Simulation summary

SnC (tin carbide) [P4_2/mnm], -0.5% uniaxial strain along [001]
functional: MACE-MPA-0 (machine-learned potential)
elastic strain energy: 0.200 meV atom⁻¹
axial stress under uniaxial loading (tensile positive): -0.744 GPa

CdGaSbSe [R3m], -3% biaxial strain in the (0001) plane, other dimensions held
functional: PET-OMAD-S (machine-learned potential)
elastic strain energy: 19.57 meV atom⁻¹
half-trace of the in-plane stress tensor (compression negative): -3.962 GPa